Calculated properties

1. transition state of the gas-phase reaction HfCp2Cl2 + cyclo[OSiH2OSiH2OSiH2] → Hf(OSiH2OSiH2OSiH2(cyclo[CHCHCHCHCH]))CpCl2, singlet path; second reactant: a molecular model of a siloxane ring of three Si; surface modeled: silica: ωB97X-D3(BJ) (remark: another of the model's groups binds in the highest saddle, which may lie too low) length of the Hf-C bond being cleaved 2.55 angstrom, Mayer bond index of the breaking Hf···C bond 0.71, length of the Si-O bond being cleaved 1.79 angstrom, Mayer bond index of the breaking Si···O bond 0.71, length of the developing hafnium–oxygen bond 2.17 angstrom, Mayer bond order between the bond-forming Hf and O atoms 0.42
2. the gas-phase reaction Hf(MeCp)2(CH3)2 + cyclo[NHSiH2NHSiH2] → Hf(NHSiH2NHSiH2CH3)(MeCp)2(CH3), second reactant: a molecular model of a silazane ring of two Si; surface modeled: silicon nitride: ωB97X-D3(BJ) hafnium–carbon distance across the broken bond in the product 4.98 angstrom, product Mayer bond order for the broken hafnium–carbon bond 0.00, r(Hf–N) for the bond formed in the product 2.09 angstrom, Mayer's bond order for the new hafnium-nitrogen bond in the reaction product 0.98, r(Si–C) for the bond formed in the product 1.87 angstrom, Mayer's bond order for the new silicon-carbon bond in the reaction product 1.11
3. the transition state of the gas-phase protolysis Hf(N(CH3)2)3Cp + HI → Hf(N(CH3)2)3I + CpH, singlet path: ωB97X-D3(BJ) length of the Hf-C bond being cleaved 2.61 angstrom, Mayer bond index of the breaking Hf···C bond 1.04, length of the H-I bond being cleaved 2.64 angstrom, Mayer bond index of the breaking H···I bond 0.14, length of the developing hafnium–iodine bond 5.39 angstrom, Mayer bond order between the bond-forming Hf and I atoms 0.00
4. reactant complex of the gas-phase reaction Hf(CH3)2Cp2 + HOSiH2OSiH2OH → Hf(OSiH2OSiH2OH)(CH3)Cp2 + CH4, singlet; path: direct proton transfer from the second OH; second reactant: a molecular model of a pair of neighbouring silanols; surface modeled: silica: ωB97X-D3(BJ) interatomic distance R(Hf-C) for the bond cleaved during the reaction 2.28 angstrom, Hf-C MBO (bond broken on reaction) 1.04, H-O distance (shorter bond that the reaction breaks) 0.96 Å, H-O Mayer bond order (shorter bond that the reaction breaks) 0.89, H-O distance (longer bond that the reaction breaks) 0.97 Å, H-O Mayer bond order (longer bond that the reaction breaks) 0.92